DFT results

Within DFT-r2SCAN, In2BaO2 (I41/amd) (on the lattice of BaAu2O2) (remark: without LO-TO splitting) is found to have a highest Γ-point phonon frequency of 459 cm^-1.
ordered LiIn0.5Ga0.5Te2 (I-4) was studied in SCAN+rVV10, where its calculated E_gap equals 1.95 eV.